First-principles data

According to r2SCAN+rVV10, Dy3FeGe3 [C2/m] (remark: 4f moments left out) has a net magnetic moment μ of 0.00 Bohr magnetons per atom.
According to r2SCAN+rVV10, a Ni(111) coating on tetragonal zirconia-structured ZrO$_{2}$(101) has a film–substrate separation of 1.63 Å.
According to r2SCAN+rVV10 with HSE06 band edges, NaF(100) (Fm$\bar{3}$m) covered by LaCu$_{2}$(10$\bar{1}$0) (P6/mmm) (remark: this method failed a lab check: a barrier's change between two metals on one substrate) has an E$_{c}$ − E$_{F}$ at the interface of 2.75 eV and an E$_{F}$ − E$_{v}$ at the interface of 6.08 eV.
According to r2SCAN+rVV10, a Ta(110) coating on KCl(110) (remark: this method failed a lab check: a work of adhesion's change between two substrates) has an interface separation energy of 0.590 J m-2, a work of adhesion W$_{ad}$ (at most 2γ_metal) of 0.595 J m-2 and a Young–Dupré contact angle of 142 degrees.
According to r2SCAN+rVV10 with HSE06 band edges, the Sc$_{2}$Se$_{3}$(001) (Fddd)/Si(110) (Fd$\bar{3}$m) heterojunction has a valence band offset ΔE$_{v}$ (positive if lower in the substrate) of -0.716 eV and a conduction band offset ΔE$_{c}$ (positive if lower in the substrate) of -0.583 eV.
According to r2SCAN+rVV10, Ca2NI [P63/mmc] has a calculated density of 4.09 g/cm^3, an E$_{hull}$ (compound itself excluded from the hull) of -89 meV atom⁻¹ and a cohesive energy of 4.10 eV per atom.
At the r2SCAN+rVV10 level, a Cr(110) coating on tetragonal zirconia-structured HfO$_{2}$(001) (remark: this method failed a lab check: a work of adhesion's change between two substrates) shows an interface separation energy of 2.17 J m-2, a work of adhesion W$_{ad}$ (at most 2γ_metal) of 2.17 J m-2 and a Young–Dupré contact angle of 108 degrees.
According to r2SCAN+rVV10, Cu$_{3}$Ge(001) (Pmmn)/BaCu$_{2}$Se$_{2}$(100) (Pnma) (remark: this method failed a lab check: work of separation) has a work of separation per unit area of 1.53 J m-2.
According to r2SCAN+rVV10, Pt(111) (Fm$\bar{3}$m)/Bi$_{4}$Se$_{3}$(0001) (R$\bar{3}$m) has a work of separation per unit area of 1.72 J m-2, a shortest nearest-neighbor distance across the interface of 2.66 Å and a ΔΦ (film relative to the substrate) of 1.42 eV.
According to r2SCAN+rVV10 with HSE06 band edges, P-4m2 CdZnTe2(100) [zincblende (110)] on R-3m Sb2Te3(0001) has a valence band offset ΔE$_{v}$ (positive if lower in the substrate) of -0.318 eV and a conduction band offset ΔE$_{c}$ (positive if lower in the substrate) of 0.999 eV.
According to r2SCAN+rVV10, SnS(100) (Pnma)/BaO$_{2}$(001) (I4/mmm) has a work of separation per unit area of 0.574 J m-2, a shortest nearest-neighbor distance across the interface of 1.88 Å and an interface dipole barrier of -0.0502 eV.
At the r2SCAN+rVV10 level, WTeS on PtSe2 shows an interlayer binding energy per unit area of 16.2 meV Å⁻², an interfacial distance of 3.37 Å and an interfacial dipole step ΔV of 0.0125 eV.
According to r2SCAN+rVV10, monolayer arsenene on 1T-TaS2 has an ideal work of separation (unrelaxed) of 0.266 J m-2, a vertical separation d$_{z}$ at the interface of 3.32 Å, a contact work function of 5.21 eV and a change in vacuum level upon adsorption of the 2D material of -0.316 eV.
At the r2SCAN+rVV10 level, Fm-3m Pb(110) on Pbcm TlF(100) shows a shortest nearest-neighbor distance across the interface of 3.44 Å and an interface dipole barrier of 0.142 eV.
According to r2SCAN+rVV10, HfN(100) (Fm$\bar{3}$m)/HfC(100) (Fm$\bar{3}$m) has a work of separation per unit area of 4.56 J m-2, a shortest nearest-neighbor distance across the interface of 2.22 Å and a ΔΦ (film relative to the substrate) of -1.90 eV.
At the r2SCAN+rVV10 level, CuBr(110) (F$\bar{4}$3m)/Ga$_{7}$Te$_{10}$(01$\bar{1}$2) (R32) shows a work of separation per unit area of 0.342 J m-2, a shortest nearest-neighbor distance across the interface of 2.45 Å and an interface dipole barrier of -0.0517 eV.